First-principles data

GGA-PBEsol predicts that HfSiO4 in P21 has an average nearest-neighbor distance around Hf (CN = 4) of 1.932 angstrom.